Calculated properties

compound & system & theory & remark & result \\
\hline
amorphous Ta$_{2}$O$_{5}$ with 4.7×10¹⁴ OH/cm² & reaction [C4H12NSi]* + Ru(tmm)(CO)3 → [C4H12NSi]Ru(tmm)(CO)2* + CO (Ru(tmm)(CO)3 = tricarbonyl(trimethylenemethane)ruthenium) at a full inhibitor layer of bis(dimethylamino)dimethylsilane (bound by SiMe2(NMe2)2 + H* → SiC4H12N* + C2H7N; 3.1 per nm²), surface cell area 1.27 nm², p = 10 Pa & transition-state theory on r2SCAN+rVV10 & not checked against measurements; an unconfirmed saddle; one patch of a glass that a learned potential made; the slab has a lower form; with estimated vibrations & Arrhenius activation energy of the reaction from the adsorbed state (250 °C) 1.76 eV; log10 of the prefactor of the reaction from the adsorbed state in s⁻¹ (250 °C) 12.9; log10 of the rate constant of the reaction from the adsorbed state in s⁻¹ (250 °C) -4.0; log10 of the reverse rate constant in s⁻¹ (250 °C) 7.8; log10 of the reaction probability per collision (250 °C) -18.4 \\
amorphous SiO2 with 4.1 OH per nm² & reaction [C2H3O2]* + HfCp2Cl2 → Cl* + [C2H3O2]Hf(C5H5)2Cl (HfCp2Cl2 = dichlorobis(cyclopentadienyl)hafnium) at a full inhibitor layer of acetic acid (bound by AcOH + OH* → C2H3O2* + H2O; 3.4 per nm²), 1.45 nm² cell, gas at 10 Pa & transition-state theory on r2SCAN+rVV10 & not checked against measurements; a spectator ligand has slipped on or left its metal; from a constrained structure, not a true saddle; one patch of a glass that a learned potential made; the slab has a lower form; with estimated vibrations & Arrhenius activation energy of the reaction from the adsorbed state (250 °C) 2.22 eV; log10 of the prefactor of the reaction from the adsorbed state in s⁻¹ (250 °C) 10.6; log10 of the rate constant of the reaction from the adsorbed state in s⁻¹ (250 °C) -10.8; log10 of the reverse rate constant in s⁻¹ (250 °C) 1.4; log10 of the reaction probability per collision (250 °C) -20.5 \\
H-capped silicon (100)-(2×1) surface, one H on each atom of the dimers & reaction Ru(tmm)(CO)3 → Ru(tmm)(CO)2* + CO (Ru(tmm)(CO)3 = tricarbonyl(trimethylenemethane)ruthenium), surface cell area 1.18 nm², p = 10 Pa & transition-state theory on optB88-vdW//r2SCAN+rVV10 & r2SCAN+rVV10 missed its lab check on sticking probabilities; with estimated vibrations & Arrhenius activation energy of the reaction from the adsorbed state (250 °C) 1.57 eV; log10 of the rate constant of the reaction from the adsorbed state in s⁻¹ (250 °C) -1.3; log10 of the reverse rate constant in s⁻¹ (250 °C) 4.2; log10 of the reaction probability per collision (250 °C) -14.3 \\
bare Ru(0001) surface & reaction Ru(tmm)(CO)3 → C7H5O3Ru* + H* (by C-H scission; Ru(tmm)(CO)3 = tricarbonyl(trimethylenemethane)ruthenium) at a full inhibitor layer of acetylacetone (enol) (bound by Hacac → C5H7O2* + ½ H2; 2.5 per nm²), less one molecule per cell,, surface cell area 1.57 nm², p = 10 Pa & transition-state theory on r2SCAN+rVV10 & not checked against measurements; from a constrained structure, not a true saddle; the rate leaves out the wait in a deeper state, so may be far too fast; the top may be a constrained point on the way into the layer; with estimated vibrations & Arrhenius activation energy of the reaction from the adsorbed state (250 °C) 0.03 eV; log10 of the prefactor of the reaction from the adsorbed state in s⁻¹ (250 °C) 12.8; log10 of the rate constant of the reaction from the adsorbed state in s⁻¹ (250 °C) 12.6; log10 of the reverse rate constant in s⁻¹ (250 °C) -7.7; log10 of the reaction probability per collision (250 °C) 0.0 \\
bare Cu(111) surface & reaction MoCl5 → MoCl4* + Cl* at a full inhibitor layer of acetic acid (bound by AcOH → C2H3O2* + ½ H2; 6.7 per nm²), less one molecule per cell,, surface cell area 1.48 nm², p = 10 Pa & transition-state theory on optB88-vdW//r2SCAN+rVV10 & not checked against measurements; from a constrained structure, not a true saddle; the adsorbed precursor is ionized, so this holds only at about one per cell; the inhibitors move aside, over an unknown barrier; the top may be a constrained point on the way into the layer; with estimated vibrations & Arrhenius activation energy of the reaction from the adsorbed state (400 °C) 0.26 eV; log10 of the rate constant of the reaction from the adsorbed state in s⁻¹ (400 °C) 11.2; log10 of the forward rate per site in s⁻¹, ignoring the reverse reaction (400 °C) 4.1 \\
a-Si$_{3}$N$_{4}$ surface bearing 4.3 NH$_{2}$ groups and 4.3 NH groups per nm² & reaction NH2* + triazole → C2H2N3* + NH3 (triazole = 1,2,4-triazole), surface cell area 1.16 nm², p = 10 Pa & transition-state theory on ωB97M-V//r2SCAN+rVV10 & r2SCAN+rVV10 missed its lab check on sticking probabilities; a lower path may exist; its edge-sharing tetrahedra may be unusually reactive; one patch of a glass that a learned potential made; the slab has a lower form & Arrhenius activation energy of the reaction from the adsorbed state (250 °C) 1.43 eV; log10 of the rate constant of the reaction from the adsorbed state in s⁻¹ (250 °C) -1.4; log10 of the reverse rate constant in s⁻¹ (250 °C) 0.1; log10 of the reaction probability per collision (250 °C) -8.8 \\
bare Mo(110) & reaction MoCl5 → MoCl4* + Cl* at a full inhibitor layer of diethyl sulfide (bound by Et2S → C2H5S* + C2H5*; 2.6 per nm²), less one molecule per cell,, 1.54 nm² cell, gas at 10 Pa & transition-state theory on rev-vdW-DF2//r2SCAN+rVV10 & not checked against measurements; an unconfirmed saddle; the inhibitors move aside, over an unknown barrier; the reference layer relaxed to a lower form; with estimated vibrations & Arrhenius activation energy of the reaction from the adsorbed state (400 °C) 0.31 eV; log10 of the rate constant of the reaction from the adsorbed state in s⁻¹ (400 °C) 10.9; log10 of the forward rate per site in s⁻¹, ignoring the reverse reaction (400 °C) 4.1 \\
amorphous Al2O3 with 7.2 OH per nm² & reaction O-H* + MoCl5 → O-MoCl4* + HCl at a full inhibitor layer of butyl(dimethylamino)dimethylsilane (bound by SiMe2(nBu)(NMe2) + H* → SiC6H15* + C2H7N; 2.7 per nm²), less one molecule per cell,, 1.11 nm² cell, gas at 10 Pa & transition-state theory on HSE06-D3(BJ)//r2SCAN+rVV10 & not checked against measurements; an unconfirmed saddle; one patch of a glass that a learned potential made; the reference layer relaxed to a lower form; the slab has a lower form; with estimated vibrations & Arrhenius activation energy of the reaction from the adsorbed state (400 °C) 1.11 eV; log10 of the rate constant of the reaction from the adsorbed state in s⁻¹ (400 °C) 4.9; log10 of the reaction probability per collision (400 °C) -3.8 \\
Cu2O(100) with 5.6 bridging OH per nm² (a model of copper's native oxide) & reaction O-H* + Mo(cht)(CO)3 → O-Mo(CO)3(cht·H)* (Mo(cht)(CO)3 = tricarbonyl(cycloheptatriene)molybdenum), 1.43 nm² cell, gas at 10 Pa & transition-state theory on optB88-vdW//r2SCAN+rVV10 & r2SCAN+rVV10 missed its lab check on sticking probabilities; a higher saddle may lie on the way; with estimated vibrations & Arrhenius activation energy of the reaction from the adsorbed state (250 °C) 0.67 eV; log10 of the rate constant of the reaction from the adsorbed state in s⁻¹ (250 °C) 5.3; log10 of the reverse rate constant in s⁻¹ (250 °C) 9.0; log10 of the forward rate per site in s⁻¹, ignoring the reverse reaction (250 °C) 0.0 \\
pristine TiN(100) & reaction SiMe(NMe2)3 → SiMe(NMe2)2* + NMe2* (SiMe(NMe2)3 = tris(dimethylamino)(methyl)silane), surface cell area 1.16 nm², p = 10 Pa & transition-state theory on r2SCAN+rVV10 & this method missed its lab check on sticking probabilities & Arrhenius activation energy of the reaction from the adsorbed state (250 °C) 0.61 eV; log10 of the prefactor of the reaction from the adsorbed state in s⁻¹ (250 °C) 11.9; log10 of the rate constant of the reaction from the adsorbed state in s⁻¹ (250 °C) 6.0; log10 of the reverse rate constant in s⁻¹ (250 °C) 7.4; log10 of the forward rate per site in s⁻¹, ignoring the reverse reaction (250 °C) 0.5 \\
amorphous HfO$_{2}$ with 6.7×10¹⁴ OH/cm² & reaction O-H* + Ru(tmm)(CO)3 → O-Ru(CO)3(tmm·H)* (Ru(tmm)(CO)3 = tricarbonyl(trimethylenemethane)ruthenium) at a full inhibitor layer of (dimethylamino)trimethylsilane (bound by SiMe3(NMe2) + H* → SiC3H9* + C2H7N; 2.5 per nm²), surface cell area 1.19 nm², p = 10 Pa & transition-state theory on r2SCAN+rVV10 & not checked against measurements; from a constrained structure, not a true saddle; one patch of a glass that a learned potential made; with estimated vibrations & Arrhenius activation energy of the reaction from the adsorbed state (250 °C) 2.17 eV; log10 of the prefactor of the reaction from the adsorbed state in s⁻¹ (250 °C) 11.9; log10 of the rate constant of the reaction from the adsorbed state in s⁻¹ (250 °C) -9.0; log10 of the reverse rate constant in s⁻¹ (250 °C) 3.4; log10 of the forward rate per site in s⁻¹, ignoring the reverse reaction (250 °C) -16.5 \\
amorphous WO$_{3}$ surface bearing 4.1 OH groups per square nanometer, a model of the native oxide on W metal & reaction [C4H12NSi]H* + Hf(NMe2)4 → [C4H12NSi]Hf(NMe2)3* + HNMe2 (Hf(NMe2)4 = tetrakis(dimethylamido)hafnium) at a full inhibitor layer of bis(dimethylamino)dimethylsilane (bound by SiMe2(NMe2)2 + 2 H* → SiC4H13N* + C2H7N; 2.0 per nm²), less one molecule per cell,, surface cell area 1.46 nm², p = 10 Pa & transition-state theory on rev-vdW-DF2//r2SCAN+rVV10 & not checked against measurements; one patch of a glass that a learned potential made; with estimated vibrations & Arrhenius activation energy of the reaction from the adsorbed state (250 °C) 0.88 eV; log10 of the rate constant of the reaction from the adsorbed state in s⁻¹ (250 °C) 2.7; log10 of the reverse rate constant in s⁻¹ (250 °C) 5.8; Arrhenius activation energy of desorption of the gaseous product (250 °C) 0.52 eV; log10 of the rate constant of desorption of the gaseous product in s⁻¹ (250 °C) 10.5; log10 of the reaction probability per collision (250 °C) -9.5 \\
bare W(110) surface & reaction Ta(NtBu)(NMe2)3 → C10H26N4Ta* + H* (by C-H scission; Ta(NtBu)(NMe2)3 = (tert-butylimido)tris(dimethylamido)tantalum) at a full inhibitor layer of aniline (bound by aniline → C6H6N* + ½ H2; 2.0 per nm²), surface cell area 1.48 nm², p = 10 Pa & transition-state theory on r2SCAN+rVV10 & not checked against measurements; with estimated vibrations & Arrhenius activation energy of the reaction from the adsorbed state (250 °C) 0.29 eV; log10 of the prefactor of the reaction from the adsorbed state in s⁻¹ (250 °C) 9.1; log10 of the rate constant of the reaction from the adsorbed state in s⁻¹ (250 °C) 6.3; log10 of the reverse rate constant in s⁻¹ (250 °C) 4.5; log10 of the reaction probability per collision (250 °C) -3.5 \\
bare C54-TiSi$_{2}$(001) slab & reaction MoO2Cl2 → MoO2Cl* + Cl* at a full inhibitor layer of acetylacetone (enol) (bound by Hacac → C5H7O2* + H*; 2.6 per nm²), surface cell area 1.57 nm², p = 10 Pa & transition-state theory on rev-vdW-DF2//r2SCAN+rVV10 & not checked against measurements; from a constrained structure, not a true saddle; the adsorbed precursor is ionized, so this holds only at about one per cell; the inhibitors move aside, over an unknown barrier; the slab has a lower form; the top may be a constrained point on the way into the layer; with estimated vibrations & Arrhenius activation energy of the reaction from the adsorbed state (400 °C) 0.18 eV; log10 of the rate constant of the reaction from the adsorbed state in s⁻¹ (400 °C) 10.8; log10 of the forward rate per site in s⁻¹, ignoring the reverse reaction (400 °C) 3.8 \\
amorphous TiO$_{2}$ with 4.1×10¹⁴ OH/cm² & reaction O-H* + Hf(NMe2)4 → O-Hf(NMe2)3* + HNMe2 (Hf(NMe2)4 = tetrakis(dimethylamido)hafnium) at a full inhibitor layer of (dimethylamino)trimethylsilane (bound by SiMe3(NMe2) + H* → SiC3H9* + C2H7N; 3.4 per nm²), less one molecule per cell,, surface cell area 1.46 nm², p = 10 Pa & transition-state theory on HSE06-D3(BJ)//r2SCAN+rVV10 & not checked against measurements; one patch of a glass that a learned potential made; with estimated vibrations & Arrhenius activation energy of the reaction from the adsorbed state (250 °C) 0.02 eV; log10 of the rate constant of the reaction from the adsorbed state in s⁻¹ (250 °C) 8.9; log10 of the reverse rate constant in s⁻¹ (250 °C) 3.1; log10 of the reaction probability per collision (250 °C) -2.0 \\
hydroxylated monoclinic ZrO$_{2}$ ($\bar{1}$11) surface with a bridging OH density of 4.5 nm⁻² & reaction O-H* + Mo(NMe2)4 → O-Mo(NMe2)3* + HNMe2 (Mo(NMe2)4 = tetrakis(dimethylamido)molybdenum), surface cell area 1.33 nm², p = 10 Pa & transition-state theory on HSE06-D3(BJ)//r2SCAN+rVV10 & r2SCAN+rVV10 missed its lab check on sticking probabilities; a lower path may exist; includes a rearrangement of the surface; its electronic state is in doubt & Arrhenius activation energy of the reaction from the adsorbed state (250 °C) 0.62 eV; log10 of the rate constant of the reaction from the adsorbed state in s⁻¹ (250 °C) 6.4 \\